With r²SCAN+rVV10, we obtain for a surface In atom (bonded to 5 O; 1.5 Å below the adsorbate-free surface's top heavy atom) beside the adsorbed product of the step O-GaMe2* + H2O → O-GaMe(OH)* + CH4 (earlier: GaMe3 binds at O-H and loses Me as CH4) on hydroxylated bixbyite In$_{2}$O$_{3}$(111) substrate with 3.4 × 10¹⁴ bridging OH groups/cm² (0.56 nm⁻² coverage) (remark: the product may have lower forms) a smallest bonded In–O distance of 2.09 Å and a largest bond length d(In–O) of 2.28 Å.